r2SCAN meta-GGA predicts that Mo2RhPt6 (C2/m) has an atomic volume of 15 A^3/atom. r2SCAN meta-GGA predicts that orthorhombic IrEuGe2 (#63) has a calculated electronic band gap Eg with SOC included of 0.00 eV. r2SCAN meta-GGA gives V2MnFe (Fm-3m) a V–Fe nearest-neighbor distance of 2.58 Å and a V–Mn nearest-neighbor distance of 2.58 Å. r2SCAN meta-GGA gives Ca2InSn (P21/m) a formation enthalpy of -0.7 eV atom⁻¹. r2SCAN+rVV10 predicts that tetragonal TiHgK2S4 (#82) has a principal EFG component Vzz at the Ti site of 3.06 ×10²¹ V/m², a ηQ(Ti) of 0.00, a modulus of the titanium nuclear quadrupole coupling e²Qq/h of 18.3 MHz, a frequency of the uppermost Ti NQR line of 3.92 MHz, a principal EFG component Vzz at the S site of 6.94 ×10²¹ V/m² and a ηQ(S) of 0.29. r2SCAN meta-GGA predicts that FeSc2S4 (Fd-3m) has a valence-band separation Ev1 − Ev2 within the VBM spin channel of 0.13 eV. r2SCAN+U gives orthorhombic LiFePO4 (lithium iron(II) phosphate) (#63) a me* along a of 27 mₑ. r2SCAN meta-GGA predicts that tetragonal Bi2InMg9 (#123) has an optical dielectric constant (real part, 633 nm) of -16 and an optical dielectric constant (imaginary part, 633 nm) of 28.